Computed values

hybrid DFT (HSE06) predicts that Hf-site W neighboring the H interstitial (W_Hf–H_i) in monoclinic hafnia (net spin 1 μB at charge -2 and 0 μB at charge -3) (remark: such barriers missed their lab check, and real ones can be far lower) has a classical thermal barrier for electron capture from the 1D configuration-coordinate model, starting charge state -2 of 0.04 eV and an activation barrier for capture of an electron at charge -2, Marcus model of 0.04 eV.

hybrid DFT (HSE06) predicts that Si-site Cr (Cr_Si) in β-silicon carbide (net spin 1 μB at charge +1 and 2 μB at charge 0) (remark: such barriers missed their lab check, and real ones can be far lower) has a classical thermal barrier for electron capture from the 1D configuration-coordinate model, starting charge state +1 of 2.13 eV, an activation barrier for capture of an electron at charge +1, Marcus model of 2.26 eV, a hole capture barrier E_b (classical, CCD, initial charge state q = 0) of 0.03 eV and a Marcus barrier height for hole trapping at the defect with charge 0 of 0.03 eV.

HISS predicts that Hf-site Ti (Ti_Hf) in HZO (Pc, no. 7) (net spin 0 μB at charge 0 and 1 μB at charge -1) (remark: the host also self-traps holes; such barriers missed their lab check, and real ones can be far lower) has a hole capture barrier E_b (classical, CCD, initial charge state q = -1) of 2.14 eV and a Marcus barrier height for hole trapping at the defect with charge -1 of 1.44 eV.